DFT results

## ZrV4W in F-43m, at 9 GPa
HISS results
lowest zone-center optical phonon frequency (negative if imaginary): 174.1 cm-1

## TiTaNbC3 in P-3m1
HSE06 results
calculated band gap: 0.0 eV

## RbCu2VS4 in Ama2
MACE-MPA-0 (machine-learned potential) results
remark: without LO-TO splitting
highest-frequency Γ mode without LO–TO splitting: 438 cm-1

## LaMg2Zn2 in I4/mmm, on the lattice of SrMg2Zn2
LDA results
calculated band gap: 0.0 eV

## Y2AgGe in Amm2
AM05 results
remark: without LO-TO splitting
highest-frequency Γ mode without LO–TO splitting: 191 cm-1

## BaPt2Au4 in I4/mmm
mBEEF results
cell volume per atom: 19 Å³ per atom

## Cd4S2TeSe in I-4m2
HSE06 results
DOS within ~0.4 eV of EF: 0.115 states/eV per atom
highest Γ-point phonon frequency of the simulation cell: 251.8 cm-1

## Ti3HfAl8 in P3m1
MACE-MPA-0 (machine-learned potential) results
enthalpy of formation: -0.4 eV per atom